First-principles data

With PBE+D3(BJ), we obtain for Se<sub>Sb</sub><sup>0</sup> (next to 4 Se and 2 Te) in monoclinic ordered Sb<sub>2</sub>Se<sub>1.5</sub>Te<sub>1.5</sub> (space group Pm) (40-atom host supercell) (remark: doubtful) a net spin moment of the cell of 0.303 μB and a largest spin moment on one atom of 0.058 μB. With DFT-PBEsol, we obtain for H<sub>i</sub><sup>0</sup> in anti-CdI2-type tantalum hemicarbide (supercell size: 27 atoms, chemical potential limit: Ta-rich) a formation energy of -0.4 eV. With DFT-PBE, we obtain for the (1 1 0) surface of tetragonal Mo<sub>2</sub>Cr (space group I4/mmm) (film 10.9 angstroms in thickness) (remark: doubtful) a work function of 4.5 eV. With PET-OMat-S (machine-learned potential), we obtain for Mn9Cu3CN2 (space group P-3m1) a formation energy of -0.1 eV/atom. With DFT-PBE, we obtain for O<sub>N</sub> (4-fold site) in monoclinic AlBN<sub>2</sub> (space group Pm) (1 of 16 replaced) a calculated widest gap near the Fermi level of 1.694 eV and a calculated gap between filled and empty levels of 0.000 eV. With TPSS, we obtain for Cd<sub>i</sub><sup>0</sup> in zinc blende cadmium sulfide (space group F-43m) (supercell size: 32 atoms, chemical potential limit: Cd-rich) (remark: doubtful: it includes the strain energy of another functional's geometry) a formation energy of 2.5 eV. Calculations on the (10-10) surface of hexagonal RbMnBr<sub>3</sub> (rubidium manganese bromide) (space group P6<sub>3</sub>/mmc) (film 13.2 angstroms in thickness) with PET-OMat-S (machine-learned potential) yield a surface energy of 0.0 J/m2. With DFT (LDA), we obtain for V<sub>Mg</sub><sup>0</sup> in tetragonal KMgP (space group P4/nmm) (24-atom cell, μ<sub>i</sub> = μ<sub>i</sub>(pure element)) (remark: doubtful: it includes the strain energy of another functional's geometry) a formation energy of 3.6 eV. Calculations on a neutral Zr interstitial in HfZr2TiO8 (space group I-4) (24-atom cell, from the pure elements) with DFT-PBE (remark: doubtful: it includes the strain energy of another functional's geometry) yield a formation energy of 2.9 eV. Calculations on the (1 0 0) surface of tetragonal Pt<sub>2</sub>Si (diplatinum silicide) (space group I4/mmm) (film 9.8 angstroms in thickness) with DFT-r2SCAN (remark: doubtful: it includes the strain energy of another functional's geometry) yield a surface energy of 1.6 J/m2. Calculations on a neutral Al vacancy in ScAlN2 (space group R3m) (28-atom cell, from the pure elements) with DFT-PBE yield a formation energy of 8.2 eV. Calculations on the (110) surface of AgSe (space group F-43m) (14.8 Å film) with PW91 yield a density of states within about 0.2 eV of the Fermi level of 0.964 states/eV per atom. With DFT (LDA), we obtain for B1 hafnium carbide a volume of 12 Å³/atom. With revTPSS, we obtain for the (001) surface of KF (space group Fm-3m) (21.2 Å film) an ionization energy of 6.0 eV. Measurements on KF (Fm-3m) find an ionisation energy of 10.44 eV (photoelectric threshold). Calculations on rhombohedral TiAl<sub>2</sub>GaO<sub>6</sub> (space group R3) with optB88-vdW (remark: doubtful: it includes the strain energy of another functional's geometry) yield an energy of mixing from TiAl3O6 and TiGa3O6 in the R3 structure of 9.540 meV/atom. With DFT-PBEsol, we obtain for monoclinic Al<sub>6</sub>As<sub>3</sub>Sb<sub>2</sub>P (space group Cm) a mean distance from Sb to its 4 nearest neighbours of 2.627 Å and a mean distance from P to its 4 nearest neighbours of 2.381 Å.